{"compound": "CaRh6SiSb3", "space_group": "P-6m2", "method": "r2SCAN", "crystal density [g/cm³]": 9.30, "energy relative to the most stable decomposition products [meV atom⁻¹]": -13, "cohesive energy (E_coh) [eV atom⁻¹]": 4.99, "density of states at the Fermi energy [per eV per atom]": 0.38}
{"compound": "Ni5B2", "space_group": "C2/c", "method": "r2SCAN", "crystal density [g/cm³]": 8.26, "energy relative to the most stable decomposition products [meV atom⁻¹]": 0, "cohesive energy (E_coh) [eV atom⁻¹]": 5.35, "density of states at the Fermi energy [per eV per atom]": 0.46}